DFT results

Q: What does HSE06@PBE give for K3Sb2Cl9 (P321) (+3% isotropic strain within the (0001) plane)?
A: The computed smallest direct gap is 3.517 eV.

Task: estimate the HSE06@PBE result for SnSi5C6 (Cm).
Answer: computed smallest direct gap 2.094 eV

Task: estimate the GW (G0W0 from PBE) result for MoSSe (P6_3mc) (+0.8% strain applied along the [1-100] axis) (remark: doubtful).
Answer: computed smallest direct gap 2.155 eV

Task: estimate the HSE06@PBE result for Na2TaNbO6 (R3).
Answer: computed smallest direct gap 6.263 eV